Computed values

monoclinic ZrO2, Be-for-Zr substitution (Be_Zr), charge -1, spin 1/2, about C1 symmetry, nucleus: Zr with 7 O at 2.05 to 2.21 Å, 2.2 Å from the atom with the most spin by r2SCAN on HSE06 geometries (remark: this charge is never the stable one; the isotropic part is numerically unsure by about 3 MHz; the isotropic part lacks core polarization; in a test radical the isotropic part was over 25% off the all-electron value) -> isotropic ⁹¹Zr hyperfine coupling a 12.2 MHz